- NiSrSi2 in R3m, rhombohedral, point defect Si_{i}⁰, 32-atom simulation cell: PBEsol+DMFT largest lasting moment of a d shell in the paramagnet 0.028 μB, largest instantaneous moment of a d shell 0.949 μB
- Co3Cr in Pm-3m, cubic, (111) surface plane, 4.0-Å-thick slab: PBEsol+DMFT largest lasting moment of a d shell in the paramagnet 0.830 μB, largest instantaneous moment of a d shell 2.376 μB, mass enhancement of the quasiparticles 1.839
- NiCo4Fe3B4 in Cmm2, orthorhombic: PBEsol+DMFT largest lasting moment of a d shell in the paramagnet 1.262 μB, largest instantaneous moment of a d shell 2.080 μB
- Mn3Si in Fm-3m: PBEsol+DMFT largest lasting moment of a d shell in the paramagnet 2.215 μB, largest instantaneous moment of a d shell 2.693 μB
- HfGeO4 in I4_1/a, tetragonal, point defect Pd_{Hf}, substituted fraction x = 1/8: PBEsol+DMFT largest lasting moment of a d shell in the paramagnet 0.000 μB, largest instantaneous moment of a d shell 1.111 μB
- L10 NiFe in P4/mmm, Sn substituting for Fe, 1 in 16: PBEsol+DMFT largest lasting moment of a d shell in the paramagnet 2.220 μB, largest instantaneous moment of a d shell 2.576 μB
- CuAu-ordered InCuS2 in P-4m2, tetragonal, point defect Ni_{In}, substituted fraction x = 1/8: PBEsol+DMFT largest lasting moment of a d shell in the paramagnet 0.544 μB, largest instantaneous moment of a d shell 1.031 μB
- L12 Pd3Ti, point defect Ga_{Ti}, substituted fraction x = 1/8: PBEsol+DMFT largest lasting moment of a d shell in the paramagnet 0.113 μB, largest instantaneous moment of a d shell 1.598 μB
- PdCoSb2 in P-3m1, trigonal: PBEsol+DMFT largest lasting moment of a d shell in the paramagnet 0.200 μB, largest instantaneous moment of a d shell 1.358 μB, mass enhancement of the quasiparticles 1.277
- V3S4 in C2/m: PBEsol+DMFT largest lasting moment of a d shell in the paramagnet 2.156 μB, largest instantaneous moment of a d shell 2.547 μB
- Ni6In2SnSb in Pmm2, neutral Ni vacancy (next to 2 In, 6 Ni, 2 Sb and 1 Sn), 30-atom cell: PBEsol+DMFT largest lasting moment of a d shell in the paramagnet 0.097 μB, largest instantaneous moment of a d shell 0.996 μB
- NbIr in P4/mmm, (101) surface, 4.6 Å film: PBEsol+DMFT largest lasting moment of a d shell in the paramagnet 0.111 μB, largest instantaneous moment of a d shell 1.742 μB, mass enhancement of the quasiparticles 1.098
- ZnVMg6O8 in P4/mmm, tetragonal: PBEsol+DMFT largest lasting moment of a d shell in the paramagnet 2.919 μB, largest instantaneous moment of a d shell 2.992 μB
- ZrFeBr6 in C2/m, monoclinic: PBEsol+DMFT largest lasting moment of a d shell in the paramagnet 3.911 μB, largest instantaneous moment of a d shell 3.946 μB
- RhMnAsO in P4/nmm, tetragonal, point defect N_{O}, substituted fraction x = 1/8: PBEsol+DMFT largest lasting moment of a d shell in the paramagnet 4.644 μB, largest instantaneous moment of a d shell 4.681 μB
- Nb5Ba2O9 in P4/mmm, tetragonal: PBEsol+DMFT largest lasting moment of a d shell in the paramagnet 0.154 μB, largest instantaneous moment of a d shell 1.551 μB
- PdRuO4 in Cmmm, orthorhombic: PBEsol+DMFT largest lasting moment of a d shell in the paramagnet 1.588 μB, largest instantaneous moment of a d shell 2.125 μB
- Hf4Ni4Bi3Sb in Fmm2: PBEsol+DMFT largest lasting moment of a d shell in the paramagnet 0.044 μB, largest instantaneous moment of a d shell 1.039 μB, mass enhancement of the quasiparticles 1.066
- Ni2CoSr in R-3m, rhombohedral, (11-20) surface plane, 6.0-Å-thick slab: PBEsol+DMFT largest lasting moment of a d shell in the paramagnet 1.597 μB, largest instantaneous moment of a d shell 1.812 μB
- rhombohedral BiFeO3 in R3c, Y substituting for Bi, 1 in 8: PBEsol+DMFT largest lasting moment of a d shell in the paramagnet 4.685 μB, largest instantaneous moment of a d shell 4.714 μB
- RuFeP2 in Pmc21: PBEsol+DMFT largest lasting moment of a d shell in the paramagnet 0.259 μB, largest instantaneous moment of a d shell 1.642 μB, mass enhancement of the quasiparticles 1.368
- AlCr4V, (101) thin film, approximately 8 Å thick: PBEsol+DMFT largest lasting moment of a d shell in the paramagnet 0.742 μB, largest instantaneous moment of a d shell 2.214 μB, mass enhancement of the quasiparticles 1.378
- double perovskite RuLa2NaO6, point defect Sr_{La}, substituted fraction x = 1/8: PBEsol+DMFT (remark: not the ground state) largest lasting moment of a d shell in the paramagnet 2.166 μB, largest instantaneous moment of a d shell 2.542 μB
- AlFe2Ge in Pm-3m, cubic, point defect Ga_{Ge} (site 1 of 2), substituted fraction x = 1/8: PBEsol+DMFT largest lasting moment of a d shell in the paramagnet 0.383 μB, largest instantaneous moment of a d shell 1.690 μB
- MnBaF4 in Cmc2_1, orthorhombic, (010) surface plane, 15.1-Å-thick slab: PBEsol+DMFT (remark: not the ground state) largest lasting moment of a d shell in the paramagnet 4.917 μB, largest instantaneous moment of a d shell 4.925 μB
- NiVBaAs2 in I-4m2, tetragonal, point defect Zn_{Ni}, substituted fraction x = 1/5: PBEsol+DMFT largest lasting moment of a d shell in the paramagnet 1.299 μB, largest instantaneous moment of a d shell 2.267 μB
- wolframite-type MoNiO4, point defect Se_{Mo}, substituted fraction x = 1/4: PBEsol+DMFT (remark: not the ground state) largest lasting moment of a d shell in the paramagnet 1.823 μB, largest instantaneous moment of a d shell 1.877 μB
- TiZrTe4 in P2/m, monoclinic, point defect Te_{Ti}⁰, 24-atom simulation cell: PBEsol+DMFT largest lasting moment of a d shell in the paramagnet 0.134 μB, largest instantaneous moment of a d shell 1.552 μB
- K2NiF4-type ZrBa2O4, point defect Pd_{Zr}, substituted fraction x = 1/5: PBEsol+DMFT largest lasting moment of a d shell in the paramagnet 0.000 μB, largest instantaneous moment of a d shell 1.106 μB
- Rh3VLa2As4 in C222, orthorhombic, point defect Sb_{As} (site 2 of 3), substituted fraction x = 1/12: PBEsol+DMFT largest lasting moment of a d shell in the paramagnet 1.828 μB, largest instantaneous moment of a d shell 2.549 μB
- Fe5Si2Ge in I4/mmm, tetragonal: PBEsol+DMFT largest lasting moment of a d shell in the paramagnet 2.242 μB, largest instantaneous moment of a d shell 2.524 μB
- wurtzite-stannite HgCu2SiS4, point defect Ru_{Si}, substituted fraction x = 1/4: PBEsol+DMFT largest lasting moment of a d shell in the paramagnet 0.054 μB, largest instantaneous moment of a d shell 1.433 μB